First-principles data

Task: estimate the r2SCAN result for the (210) surface of PbPdSe [#198].
Answer: surface energy σ 0.6 J/m²

Q: What does r2SCAN+DMFT at 600 K with a fixed double counting give for CV4 [#141]?
A: The magnetic-ion contribution to the states at the poorer edge of the DMFT gap (0 if there is no gap or a wide band sets it) is 0.00 %.

Task: estimate the r2SCAN result for the (10-12) surface of GeO6Tc2 [#162].
Answer: E_vac − E_VBM 6.4 eV

Task: estimate the r2SCAN+rVV10 result for Rb5Li5CdMn4Se10 [Cm].
Answer: formation enthalpy -1.3 eV atom⁻¹

Q: What does r2SCAN give for BNi4Si3 [#6]?
A: The theoretical density is 6.24 g/cm3, the formation energy with respect to competing phases is 116 meV per atom, the cohesive energy is 5.17 eV atom⁻¹ and the Fermi-level density of states is 0.24 per eV per atom.

Task: estimate the HSE06 result for Fe3O8Ra2 [#121].
Answer: formation enthalpy -1.9 eV atom⁻¹

Task: estimate the r2SCAN+rVV10 result for TlSe-type thallium indium selenide.
Answer: incompressibility 32 GPa

Task: estimate the r2SCAN result for AlAs4CuGeSn [#82].
Answer: formation enthalpy -0.2 eV atom⁻¹